DFT results

r2SCAN meta-GGA run on Y5Si2 [Pmc21] finished: theoretical E_gap = 0.00 eV
HSE06 hybrid DFT run on BeMnAl2O6 [Pna21] finished: theoretical E_gap = 3.93 eV
r2SCAN meta-GGA run on Sc3O4 [C2/c] finished: theoretical E_gap = 0.42 eV
r2SCAN meta-GGA run on ε-dithulium trisulfide (remark: 4f levels left out) finished: theoretical E_gap = 2.92 eV [lab value: Tm2S3 (cubic): band gap = 2.43 eV]
r²SCAN+rVV10 run on ScSnSbS5 [P21/m] finished: theoretical E_gap = 0.00 eV
r²SCAN+U run on Cu2NiWO5 [P-1] finished: theoretical E_gap = 1.24 eV
HSE06 hybrid DFT run on MnInGaAlO6 [Pna21] finished: theoretical E_gap = 3.16 eV
r²SCAN+rVV10 run on MgSc2TaS6 [Imm2] finished: theoretical E_gap = 0.13 eV
HSE06 hybrid DFT run on Al3O4(OH) [C2] finished: theoretical E_gap = 8.01 eV
HSE06 hybrid DFT run on SnSe5 [C2/m] finished: theoretical E_gap = 0.78 eV
r2SCAN meta-GGA run on TaCo3 [I4/mmm] finished: theoretical E_gap = 0.00 eV
r2SCAN meta-GGA run on BaAl2Ge [Pm] finished: theoretical E_gap = 0.00 eV
r²SCANh run on TlCd2AuS4 [I4/m] finished: theoretical E_gap = 1.25 eV
HSE06 hybrid DFT run on Cs9MgI11 [P63] finished: theoretical E_gap = 2.73 eV
HSE06 hybrid DFT run on CaCd7Al4As4S8 [R3m] finished: theoretical E_gap = 2.11 eV
r²SCAN+U run on CoGa2O5 [C2/m] finished: theoretical E_gap = 1.57 eV
HSE06 hybrid DFT run on SrMoN2 [Pna21] finished: theoretical E_gap = 0.69 eV
HSE06 hybrid DFT run on CdZn2S3 [Cc] finished: theoretical E_gap = 2.82 eV
r²SCAN+U run on Cr2GeO5 [P-1] finished: theoretical E_gap = 2.72 eV
HSE06 hybrid DFT run on CuHgF8 [P-1] finished: theoretical E_gap = 1.81 eV
r2SCAN meta-GGA run on ScGaO [P-3] finished: theoretical E_gap = 0.00 eV
r²SCAN+U run on AlVO2(BO3) [Cc] finished: theoretical E_gap = 0.88 eV
r2SCAN meta-GGA run on Ba2La3Ti2Nb2O15 [P-3c1] finished: theoretical E_gap = 0.00 eV
r²SCAN+U run on Cu2Au2TiO4 [P-1] finished: theoretical E_gap = 0.00 eV